Calculated properties

alpha-NbO<sub>2</sub> by r2SCAN+SOC (remark: The undoped crystal's own electrons and holes change the coefficient by 10 μV/K or more up to 10¹⁹ per cm³ at 600 K and up to 10²⁰ at 900 K, and the second set's often at heavier doping and lower temperature too. Those values, of which some even have their sign reversed, hang on the gap, and on giving electrons and holes the same relaxation time. r2SCAN usually makes a gap too narrow. HSE06 gives these bands a gap of 1.49 eV; The holes are so heavy that they may hop rather than move in bands, which the calculation assumes) -> undoped conductivity over relaxation time (600 K) 0.015 ×10¹⁸ per Ω m s, undoped conductivity over relaxation time (900 K) 0.23 ×10¹⁸ per Ω m s
Ge<sub>5</sub>SeS<sub>4</sub> in C2/m by r2SCAN+SOC (remark: The undoped crystal's own electrons and holes change the coefficient by 10 μV/K or more up to 10¹⁸ per cm³ at 300 K, up to 10¹⁹ at 600 K and up to 10¹⁹ at 900 K, and the second set's often at heavier doping and lower temperature too. Those values hang on the gap, and on giving electrons and holes the same relaxation time. r2SCAN usually makes a gap too narrow. HSE06 gives these bands a gap of 0.14 eV) -> undoped conductivity over relaxation time (third, 300 K) 0.98 ×10¹⁸ per Ω m s, undoped conductivity over relaxation time (third, 600 K) 3.5 ×10¹⁸ per Ω m s, undoped conductivity over relaxation time (third, 900 K) 7.3 ×10¹⁸ per Ω m s
low-temperature monoclinic BaBiO<sub>3</sub> in P2<sub>1</sub>/c by HSE06+SOC -> undoped conductivity over relaxation time (best conducting, 600 K) 0.043 ×10¹⁸ per Ω m s, undoped conductivity over relaxation time (best conducting, 900 K) 0.50 ×10¹⁸ per Ω m s, undoped conductivity over relaxation time (second, 600 K) 0.031 ×10¹⁸ per Ω m s, undoped conductivity over relaxation time (second, 900 K) 0.39 ×10¹⁸ per Ω m s, undoped conductivity over relaxation time (third, 600 K) 0.026 ×10¹⁸ per Ω m s, undoped conductivity over relaxation time (third, 900 K) 0.34 ×10¹⁸ per Ω m s
MgHgSn<sub>2</sub>As<sub>4</sub> in I-4 by r2SCAN+SOC (remark: The undoped crystal's own electrons and holes change the coefficient by 10 μV/K or more up to 10¹⁸ per cm³ at 300 K, up to 10¹⁹ at 600 K and up to 10²⁰ at 900 K, and the second set's often at heavier doping and lower temperature too. Those values, of which some even have their sign reversed, hang on the gap, and on giving electrons and holes the same relaxation time. r2SCAN usually makes a gap too narrow. HSE06 gives these bands a gap of 0.41 eV) -> undoped conductivity over relaxation time (a, 300 K) 0.12 ×10¹⁸ per Ω m s, undoped conductivity over relaxation time (a, 600 K) 0.65 ×10¹⁸ per Ω m s, undoped conductivity over relaxation time (a, 900 K) 1.5 ×10¹⁸ per Ω m s, undoped conductivity over relaxation time (c, 300 K) 0.12 ×10¹⁸ per Ω m s, undoped conductivity over relaxation time (c, 600 K) 0.62 ×10¹⁸ per Ω m s, undoped conductivity over relaxation time (c, 900 K) 1.4 ×10¹⁸ per Ω m s